Compound & Symmetry & Method & Result \\
\hline
Rh$_3$Co$_5$ & P2/m, No. 10 & r²SCAN & lattice constant a 4.433 Å; lattice constant b 2.630 Å; lattice constant c 8.590 Å; density 10.16 g/cm³; mean distance to the nearest neighbour 2.553 Å; β of the conventional cell 99.89 ° \\
InAlGa2P2Sb2 & P1, no. 1 & PBEsol & mean electron effective mass 0.07 electron masses \\